Calculated properties

r²SCAN predicts that CsZr2(PO4)3 (R-3c) has a square root of the c-axis mean-square displacement (MSD) of Cs at 298 K of 0.080 Å, an rms displacement of Cs perpendicular to c at 298 K of 0.170 Å, a square root of the c-axis mean-square displacement (MSD) of Zr at 298 K of 0.059 Å, an rms displacement of Zr perpendicular to c at 298 K of 0.067 Å, a square root of the c-axis mean-square displacement (MSD) of P at 298 K of 0.066 Å and an rms displacement of P perpendicular to c at 298 K of 0.072 Å.
r²SCAN gives KSr4(BO3)3 (Ama2) an rms displacement u_rms of B along [100] at T = 298 K of 0.078 Å, a r.m.s. amplitude of vibration of boron parallel to the b axis at 298 K of 0.084 Å, a square root of the c-axis mean-square displacement (MSD) of B at 298 K of 0.081 Å, an rms displacement u_rms of O along [100] at T = 298 K of 0.104 Å, a r.m.s. amplitude of vibration of oxygen parallel to the b axis at 298 K of 0.105 Å and a square root of the c-axis mean-square displacement (MSD) of O at 298 K of 0.093 Å.
r²SCAN gives NaBaP3O6N3H3 (C2/m) an rms displacement u_rms of P along [100] at T = 298 K of 0.092 Å, a r.m.s. amplitude of vibration of phosphorus parallel to the b axis at 298 K of 0.097 Å, a square root of the c-axis mean-square displacement (MSD) of P at 298 K of 0.091 Å, an rms displacement u_rms of O along [100] at T = 298 K of 0.117 Å, a r.m.s. amplitude of vibration of oxygen parallel to the b axis at 298 K of 0.126 Å and a square root of the c-axis mean-square displacement (MSD) of O at 298 K of 0.121 Å.
r²SCAN predicts that Al3O3N (R-3m, no. 166) has a square root of the c-axis mean-square displacement (MSD) of Al at 298 K of 0.054 Å, an rms displacement of Al perpendicular to c at 298 K of 0.056 Å, a square root of the c-axis mean-square displacement (MSD) of O at 298 K of 0.060 Å, an rms displacement of O perpendicular to c at 298 K of 0.058 Å, a square root of the c-axis mean-square displacement (MSD) of N at 298 K of 0.052 Å and an rms displacement of N perpendicular to c at 298 K of 0.057 Å.